Computed values

1. LiCo2 (P63/mmc), no spin: DFT (PBEsol) (remark: doubtful) mean density of states in a window of roughly ±0.4 eV centred on EF 1.602 states/eV per atom
2. trigonal In₆Sb₅N (P31m), -2.4% biaxial strain in the (0001) plane: DFT (PBEsol) mean density of states in a window of roughly ±0.4 eV centred on EF 0.128 states/eV per atom, ΔE vs. the undeformed cell 11.96 meV per atom, average in-plane stress (tensile positive) -2.640 GPa
3. monoclinic In₃Cu₅O₄ (Cm), -2% biaxial strain in the (010) plane: DFT (LDA) (remark: doubtful: the average over energy may be far from the value at the Fermi level itself, and can even change the other way) mean density of states in a window of roughly ±0.4 eV centred on EF 0.190 states/eV per atom
4. KOs2O6 (Fd-3m): DFT (PBE) mean density of states in a window of roughly ±0.4 eV centred on EF 0.584 states/eV per atom
5. trigonal Al₃B₃N₄P₂ (P3m1): DFT (LDA) mean density of states in a window of roughly ±0.4 eV centred on EF 0.141 states/eV per atom
6. NbNi9Ga2 (P4/mmm), +1% biaxial strain in the (001) plane: PW91 (remark: doubtful: the average over energy may be far from the value at the Fermi level itself, and can even change the other way) mean density of states in a window of roughly ±0.4 eV centred on EF 0.548 states/eV per atom
7. monoclinic Mo₃ReS₅Se₃ (Pm), -0.75% biaxial strain in the (001) plane: PBE+D3(BJ) (remark: doubtful: the cell may not be fully relaxed) mean density of states in a window of roughly ±0.4 eV centred on EF 0.275 states/eV per atom, ΔE vs. the undeformed cell 3.121 meV per atom, average in-plane stress (tensile positive) -1.325 GPa
8. HfZrCN (P2/m), P2/m order with 25% unlike pairs: TPSS mean density of states in a window of roughly ±0.4 eV centred on EF 0.237 states/eV per atom
9. orthorhombic AlB₅P₆ (Amm2), at 3 GPa: GFN1-xTB (tight binding) mean density of states in a window of roughly ±0.4 eV centred on EF 0.101 states/eV per atom
10. hexagonal ZrWN₂ (P6̄), -3% biaxial strain in the (0001) plane, other dimensions held: SCAN mean density of states in a window of roughly ±0.4 eV centred on EF 0.142 states/eV per atom
11. NbRu3O8 (R-3), -1.2% uniaxial strain along [1-100]: DFT (PBEsol) mean density of states in a window of roughly ±0.4 eV centred on EF 0.669 states/eV per atom
12. trigonal MoReS₃Se (P3m1), +3.6% biaxial strain in the (0001) plane: DFT (r2SCAN) (remark: doubtful) mean density of states in a window of roughly ±0.4 eV centred on EF 0.378 states/eV per atom, spin polarization around the Fermi energy 40.73 %